DFT results

## Ag₂TiSTe₂ (Cmc2₁, no. 36)
DFT (r2SCAN) results
remark: doubtful: the gap is so narrow that the bands may be inverted
harmonic average of the effective mass of holes over crystal directions: 0.563 m0

## In₄P₂BiSb (P4̄m2, no. 115)
HISS results
remark: doubtful: the gap is so narrow that the bands may be inverted
harmonic average of the effective mass of holes over crystal directions: 0.054 m0

## CaSnTeO6 (P312)
DFT (r2SCAN) results
harmonic average of the effective mass of holes over crystal directions: 3.556 m0

## RaBe2AsP (Cmcm)
DFT-PBEsol results
remark: doubtful: the gap is so narrow that the bands may be inverted
harmonic average of the effective mass of holes over crystal directions: 0.167 m0

## Rb2MgZnF6 (Fm-3m)
DFT (r2SCAN) results
remark: doubtful
harmonic average of the effective mass of holes over crystal directions: 5.085 m0

## Ba₂Ag₂Bi₂SeS₅ (Pm, no. 6)
DFT (r2SCAN) results
remark: doubtful
harmonic average of the effective mass of holes over crystal directions: 1.333 m0

## RbKCdTe₂ (I4̄m2, no. 119)
r2SCAN+D4 results
harmonic average of the effective mass of holes over crystal directions: 0.663 m0

## Ca₃PBrI₂ (Pm, no. 6)
r2SCAN+SOC results
harmonic average of the effective mass of holes over crystal directions: 1.372 m0

## CaMg₃C₈ (Immm, no. 71)
AM05 results
harmonic average of the effective mass of holes over crystal directions: 1.378 m0

## Sc₂Se₂Te (Immm, no. 71)
DFT-PBEsol results
harmonic average of the effective mass of holes over crystal directions: 0.210 m0
modulus of rigidity (Hill average): 29.84 GPa
E_Hill: 73.30 GPa
VRH Poisson's ratio: 0.228
speed of sound (longitudinal, polycrystalline): 4.192 km s⁻¹

## YAgZrS₄ (Imma, no. 74)
DFT (r2SCAN) results
harmonic average of the effective mass of holes over crystal directions: 0.445 m0

## BeCdGe₂P₄ (I4̄, no. 82)
r2SCAN+D3(BJ) results
harmonic average of the effective mass of holes over crystal directions: 0.248 m0

## CsNbO3 (P4mm)
DFT (r2SCAN) results
remark: doubtful
harmonic average of the effective mass of holes over crystal directions: 1.608 m0

## BeZn₄S₄Se (R3m, no. 160)
DFT-PBEsol results
harmonic average of the effective mass of holes over crystal directions: 0.405 m0
modulus of rigidity (Hill average): 35.13 GPa
E_Hill: 91.61 GPa
elastic stiffness coefficient c11: 124.0 GPa
elastic stiffness coefficient c12: 56.52 GPa

## MgZn4Se4Te (Cm)
DFT (r2SCAN) results
remark: doubtful
harmonic average of the effective mass of holes over crystal directions: 0.345 m0

## Al₄S₄BrClI₂ (P1, no. 1)
HSE06+D3(BJ) results
remark: doubtful
harmonic average of the effective mass of holes over crystal directions: 0.673 m0

## TlYTe2 (R3m)
vdW-DF3-opt1 results
harmonic average of the effective mass of holes over crystal directions: 0.218 m0
modulus of rigidity (Hill average): 18.56 GPa
E_Hill: 47.43 GPa
elastic stiffness coefficient c11: 55.35 GPa
elastic stiffness coefficient c12: 22.05 GPa

## PInO₃ (Cmc2₁, no. 36)
hybrid DFT (HSE06) results
remark: doubtful
harmonic average of the effective mass of holes over crystal directions: 1.997 m0

## SrAgSCl (P4/nmm, no. 129)
DFT-PBEsol results
harmonic average of the effective mass of holes over crystal directions: 0.807 m0
modulus of rigidity (Hill average): 18.70 GPa
E_Hill: 49.70 GPa
elastic stiffness coefficient c11: 79.49 GPa
elastic stiffness coefficient c12: 32.27 GPa

## CsSiH2 (C2)
DFT (r2SCAN) results
remark: doubtful
harmonic average of the effective mass of holes over crystal directions: 5.912 m0

## Ba₂AgP (R3m, no. 160)
WC results
harmonic average of the effective mass of holes over crystal directions: 0.885 m0

## FrBrCl (C2/m)
DFT (r2SCAN) results
remark: doubtful
harmonic average of the effective mass of holes over crystal directions: 1.461 m0

## ZrHf₂S₂Se₄ (P3m1, no. 156)
r2SCAN+D3(BJ) results
harmonic average of the effective mass of holes over crystal directions: 0.290 m0

## SrSiAs2 (I-42d)
DFT (r2SCAN) results
harmonic average of the effective mass of holes over crystal directions: 0.303 m0